Computed values

Within PET-OMat-S (machine-learned potential), Mo3CrN4 [P-6m2] is found to have an elastic constant C44 of 187.6 GPa, a Poisson's ratio (Hill average) of 0.254, a longitudinal speed of sound in a polycrystal of 8.186 km/s, a transverse speed of sound in a polycrystal of 4.698 km/s and an elastic Debye temperature of 730.7 K.
Within LDA, a (010)-oriented surface of CsGaSe3 [#14] (12.8 Å thick film) is found to have an electron affinity of 2.77 eV.
A sheet of PbCdTe2 [#160] (number of layers: 2) was studied in r²SCAN (remark: doubtful), where its electron affinity equals 4.24 eV.
A (010)-oriented surface of Pb2SnS2Se [#8] (8.5 Å thick film) was studied in r²SCAN, where its ionization potential equals 4.63 eV.
Within r²SCAN, a neutral Se-on-S antisite in Zn4SeS3 [P-43m] (32-atom cell, from the pure elements) is found to have a formation energy of 0.33 eV.
Within r²SCAN, tetragonal Mn2Sb [P4/nmm] (remark: not the ground state) is found to have a density of states within about 0.4 eV of the Fermi level of 0.581 states/eV per atom, a spin polarisation near the Fermi level of -34.44 % and a largest spin moment on one atom of 3.955 μB. In experiments on Mn2Sb (P4/nmm), the ordered moment is 3.9 μB (for Mn, site II, neutron diffraction).
Within GGA-PBEsol, Ag substituting for Cu in SnCuPF [P4/mmm] (12.5% Ag) is found to have a density of states within about 0.4 eV of the Fermi level of 0.162 states/eV per atom.
SiCO4 [#20] was studied in GGA-PBE, where its lattice constant a equals 6.342 Å, its lattice constant b equals 6.346 Å and its lattice constant c equals 6.313 Å.
A sheet of BiSbSe2Te [#12] (number of layers: 2) was studied in PBE+D3(BJ), where its hole mass (harmonic mean over directions) equals 0.318 m_e.
A (110)-oriented surface of hafnon (hafnium silicate) (4.7 Å thick film) was studied in GGA-PBE, where its calculated band gap equals 3.95 eV. Experimentally, bulk HfSiO4 (amorphous) has a band gap of 6.0 eV.
Within GGA-PBE, Ge2SnN4 [#11] is found to have a mean distance from Sn to its 4 nearest neighbours of 2.035 Å.
bcc titanium was studied in GGA-PBE, where its lattice constant a equals 3.249 Å, its density equals 4.633 g/cm³, its mean distance to the nearest neighbour equals 2.814 Å and its mean distance from Ti to its 8 nearest neighbours equals 2.814 Å. As measured, Ti (Im-3m) has a = 3.32 Å (β, bcc, above 880 C) and a density of 4.35 g/cm³ (β, high-temperature phase, first solid formed on freezing).
Within PBEsol+D3, a neutral Zn monovacancy (site 8 of 8) in zinc sulfide [#156] (48-atom host supercell) (remark: doubtful: the moment doesn't fit the electron count, so bands are partly filled on this k-mesh) is found to have a calculated widest gap near the Fermi level of 1.871 eV and a calculated gap between filled and empty levels of 0.000 eV. As measured, undoped ZnS (zincblende, F-43m) has a band gap of 3.66 eV (300 K).
Within GGA-PBEsol, the (110) surface of InLiO [P4/mmm] (10.4 Å film) is found to have a work function of 3.99 eV.
A (110)-oriented surface of gallite (copper gallium sulfide) (9.5 Å thick film) was studied in GGA-PBE, where its ionization potential equals 5.38 eV.
Within PW91, PdPtSe4O10 [P-1] (remark: doubtful) is found to have a hole mass (harmonic mean over directions) of 1.639 m_e.
The (001) surface of B33 ZrNi [Cmcm] (12.2 Å film) was studied in SCAN (remark: doubtful: it includes the strain energy of another functional's geometry), where its surface energy equals 2.10 J/m2.
Within SevenNet-l3i5 (machine-learned potential), HgZnSe2 [P3m1] (remark: without LO-TO splitting) is found to have a highest zone-center phonon of 186 cm-1.
A (111)-oriented surface of L12-ordered Fe3Pt (6.5 Å thick film) was studied in GGA-PBE, where its surface energy equals 1.91 J/m2.
The (11-20) surface of MgZn2S3 [R3m] (7.7 Å film) was studied in HSEsol, where its electron affinity equals 3.02 eV.
A (100)-oriented surface of CoNiB2 [#31] (5.9 Å thick film) was studied in r²SCAN+rVV10, where its density of states at the Fermi level equals 0.576 states/eV per atom.
Rb2Cu2Ti2P3N [#42] was studied in GGA-PBEsol (remark: doubtful: the cell and its end members may not have kept one structure), where its energy of mixing from RbCuTiN2 and RbCuTiP2 in the P-4m2 structure equals -22.92 meV/atom.
A neutral Al monovacancy in Zr2Al [#140] (biaxially strained by -0.8% in the (001) plane, supercell of 24 atoms, zirconium-rich) was studied in PET-OMAD-S (machine-learned potential), where its formation energy equals 1.17 eV.
Within GGA-PBEsol, ReSb4 [#2] is found to have a lattice constant a of 6.340 Å, a lattice constant b of 7.053 Å, a lattice constant c of 7.099 Å, a density of 8.589 g/cm³, a mean distance to the nearest neighbour of 2.647 Å and a shortest distance between two atoms of 2.627 Å.